Computed values

| formula | space group | functional | energy of mixing from ScSbS and ScSbSe in the P4/nmm structure [meV/atom] |
|---|---|---|---|
| Sc2Sb2SeS | P4mm | r2SCAN meta-GGA | 8.564 |